{"formula": "hydroxylated m-HfO2(-111) (2.3 terminal OH and 2.3 μ-OH per nm²)", "case": "band of the twist of CH2 bonded to C and Ga (mixed with the rock of CH3 bonded to C; the higher in wavenumber of 2 such; one mode per cell) at the reacting site after the step O-H* + GaEt3 → O-GaEt2* + C2H6, cell covering 1.3 square nanometres", "xc": "DFT (PBEsol)", "remark": "such values missed their lab check in r2SCAN+rVV10; the product may have lower forms", "harmonic frequency [cm^-1]": 1207}
{"formula": "(101)-oriented alpha-cristobalite SiO2 with 4.9 Q3 Si-OH surface sites per nm²", "case": "band of the bend of OH bonded to Si (mixed with the Si-O stretch of OH bonded to Si; motion of the slab's own bonds; the higher in wavenumber of 2 such; 4 modes per cell) at the reacting site before the step O-SiMe3* + Al2Me6 → O-Al2Me5* + SiMe4 (earlier: SiMe3(NMe2) binds at O-H and loses NMe2 as HNMe2), cell covering 1.6 square nanometres", "xc": "rev-vdW-DF2", "remark": "such values missed their lab check in r2SCAN+rVV10", "harmonic vibrational frequency (intensity-weighted average) [cm^-1]": 976}
{"formula": "β-Si3N4(0001) with 6.0 NH2 and 6.0 NH per nm²", "case": "band of the bend of NH bonded to two Si (the highest in wavenumber of 3 such; one mode per cell) at the reacting site after the step N-H* + HfBr4 → N-HfBr3* + HBr, 1.5 nm² cell", "xc": "DFT (PBEsol)", "remark": "such values missed their lab check in r2SCAN+rVV10; the product may have lower forms", "harmonic frequency [cm^-1]": 1265}
{"formula": "hydroxylated α-Al2O3(0001) slab bearing 15.3 bridging OH per square nanometer of surface", "case": "loss peak (mostly the antisymmetric deformation of CH3 bonded to N) in the infrared difference spectrum (after less before, reacting groups only, field normal to the surface, 20 cm-1 line width) of the step O-H* + O-SiMe2(NMe2)* → (O)2SiMe2* + HNMe2 (earlier: SiMe2(NMe2)2 binds at O-H and loses NMe2 as HNMe2), cell covering 1.4 square nanometres", "xc": "r²SCAN+rVV10", "remark": "such values missed their lab check in r2SCAN+rVV10; the product may have lower forms", "harmonic frequency [cm^-1]": 1504}
{"formula": "clean Mo(110)", "case": "band of the wag of H bonded to Mo and Si (one mode per cell) at the reacting site before the step SiH2* → SiH* + H* (earlier: SiH4 dissociates at its bond to H, then the fragment gives H to the face), cell covering 1.1 square nanometres", "xc": "DFT (PBEsol)", "remark": "such values missed their lab check in r2SCAN+rVV10", "harmonic frequency [cm^-1]": 261}
{"formula": "hexagonal lanthana", "case": "H–Al defect pair (H_i–Al_La), charge +1, C1 but nearly Cs symmetry, local vibrational mode: the 2nd highest of 7, a bend or wag of H across its bond to O", "xc": "HSE06 at r²SCAN's lattice", "harmonic vibrational frequency [cm^-1]": 816}
{"formula": "α-quartz germania", "case": "vacancy–P defect pair (V_O–P_Ge), charge -1, C1 symmetry, local vibrational mode: the 3rd highest of 7, mostly of atoms other than the defect's P, in a phonon gap", "xc": "HSE06 at r²SCAN's lattice", "remark": "its lab check passed, but had no case like this", "harmonic vibrational frequency [cm^-1]": 690}
{"formula": "4H-silicon carbide", "sg": "P6_3mc, #186", "case": "F–Sc defect pair (F_i–Sc_Si), 4H polytype, charge -2, Cs symmetry, local vibrational mode: the 4th highest of 4, mostly of atoms other than the defect's F, in a phonon gap", "xc": "r2SCAN meta-GGA", "remark": "its lab check passed, but had no case like this", "harmonic vibrational frequency [cm^-1]": 658}
{"formula": "hexagonal gallium(III) nitride", "case": "Sc–B defect pair (Sc_Ga–B_Ga), charge 0, Cs symmetry, local vibrational mode: the 4th highest of 6, in a phonon gap", "xc": "r2SCAN meta-GGA", "remark": "its lab check passed, but had no case like this", "harmonic vibrational frequency [cm^-1]": 453, "mode wavenumber in the harmonic approximation (defect B as B-10 rather than B-11) [cm^-1]": 457}
{"formula": "clean Ge(001)-2×1", "case": "band of the Ge-B stretch of BH2 bonded to two Ge (mixed with the skeletal bend at GeH bonded to B and two Ge; the higher in wavenumber of 2 such; one mode per cell) at the reacting site after the step BH3(g) → BH2* + H* (at the two atoms of one dimer (bare Ge and bare Ge)), 2.6 nm² cell", "xc": "DFT (PBEsol)", "remark": "other bonds also changed, which the equation doesn't show; the product may have lower forms", "harmonic frequency [cm^-1]": 571}
{"formula": "OH-terminated Si(111) (one OH per surface Si atom)", "case": "band of the bend of OH bonded to Si (mixed with the motion of the slab's own bonds; Si-O stretch of OH bonded to Si; 8 modes per cell) at the reacting site before the step O-H* + HfCl4 → O-HfCl3* + HCl, cell covering 1.2 square nanometres", "xc": "r²SCAN+rVV10", "remark": "an idealized termination", "harmonic vibrational frequency (intensity-weighted average) [cm^-1]": 938, "vibrational wavenumber in the harmonic approximation with hydrogen exchanged for deuterium [cm^-1]": 693}
{"formula": "bixbyite yttria", "case": "H–Hf defect pair (H_i–Hf_Y), charge 0, C1 symmetry, local vibrational mode: the 2nd highest of 3", "xc": "HSE06 at r²SCAN's lattice", "harmonic vibrational frequency [cm^-1]": 1108}
{"formula": "clean Ir(111)", "case": "band of the C-C stretch of CH bonded to two C and Pt (mixed with the bend of CH bonded to two C and Pt; bend of CH bonded to two C, Ir and Pt; the highest in wavenumber of 3 such; one mode per cell) at the reacting site after the step Pt(MeCp)Me3 → C9H15Pt* + H* (Pt(MeCp)Me3 dissociates at a C-H bond of the ring's methyl), cell covering 1.0 square nanometres", "xc": "r²SCAN+rVV10", "remark": "such values missed their lab check in r2SCAN+rVV10; the product may have lower forms", "harmonic frequency [cm^-1]": 1430}